{"compound": "Au5Y", "space_group": "No. 191", "system": "constrained to the YZn5 lattice", "method": "LDA (VWN)", "mean density of states in a window of roughly ±0.2 eV centred on E_F [states/eV per atom]": 0.583}
{"compound": "LuLiSTe", "space_group": "R-3m", "method": "TASK", "hole conductivity effective mass (directional harmonic mean) [m₀]": 0.718}
{"compound": "GaAlZn2Ag2Se6", "space_group": "No. 1", "method": "PET-MAD-S 1.6 (machine-learned potential)", "lowest optical phonon frequency at Γ (imaginary shown as negative) [1/cm]": 37.56}
{"compound": "PtIr2Zr", "space_group": "No. 123", "method": "HSE06 hybrid DFT", "remark": "without LO-TO splitting", "highest phonon wavenumber at q = 0 (without LO–TO splitting) [1/cm]": 207}
{"compound": "InBa2O3F", "space_group": "No. 129", "method": "r2SCAN meta-GGA", "cell volume per atom [Å3/atom]": 17}
{"compound": "RbTaSI2Cl2", "space_group": "C2", "method": "DFT-LDA", "enthalpy of formation [eV atom⁻¹]": -1.4}
{"compound": "InLiCs2Cl6", "space_group": "No. 164", "system": "+1.5% uniaxial strain parallel to [1-100]", "method": "r2SCAN meta-GGA", "E(ε) − E(0) [meV per atom]": 0.496, "uniaxial stress (tension positive) [GPa]": 0.360}
{"compound": "MoTaAs2", "space_group": "No. 44", "method": "r2SCAN meta-GGA", "polycrystalline shear wave velocity [km/s]": 3.167, "Θ_D (elastic) [K]": 409.6}